{"compound": "YCo2Cu", "space_group": "R3m", "method": "DFT-r2SCAN", "reflectance (λ = 450 nm) [%]": 55, "reflectance (λ = 550 nm) [%]": 54, "reflectance (λ = 633 nm) [%]": 55, "reflectance (λ = 650 nm) [%]": 56}
{"compound": "La2NiSn2", "space_group": "C2/m, #12", "method": "DFT-r2SCAN", "reflectance (λ = 450 nm) [%]": 44, "reflectance (λ = 550 nm) [%]": 42, "reflectance (λ = 633 nm) [%]": 45, "reflectance (λ = 650 nm) [%]": 45}
{"compound": "Y3IrAu2Zn3", "space_group": "P-62m, #189", "method": "DFT-r2SCAN", "reflectance (λ = 450 nm) [%]": 48, "reflectance (λ = 550 nm) [%]": 52, "reflectance (λ = 633 nm) [%]": 59, "reflectance (λ = 650 nm) [%]": 60}
{"compound": "La4Ga2O", "space_group": "I4/mmm, #139", "method": "DFT-r2SCAN", "reflectance (λ = 450 nm) [%]": 50, "reflectance (λ = 550 nm) [%]": 51, "reflectance (λ = 633 nm) [%]": 52, "reflectance (λ = 650 nm) [%]": 51}